hexagonal dinickel silicide was studied in r2SCAN, where its enthalpy of formation equals -0.48 eV/atom. Experimentally, Ni2Si (Pnma) has a formation enthalpy of -140.7 kJ/mol (298 K). Within r²SCAN+rVV10, the (011) surface of C$_{18}$H$_{10}$O$_3$NSF$_5$ (space group P2$_1$, #4) is found to have a surface energy per unit area of 0.12 J/m². BaPdSn$_3$ (space group I4mm, #107) was studied in r2SCAN, where its calculated density equals 7.29 g/cm^3, its ΔE vs. competing phases equals -55 meV atom⁻¹, its energy of cohesion equals 3.86 eV/atom and its density of states at the Fermi level equals 0.35 per eV per atom. Within PBEsol, the (411) surface of Ni$_6$PbY$_{12}$ (space group Im$\bar{3}$, #204) (non-spin-polarized) is found to have a WF of 3.06 eV.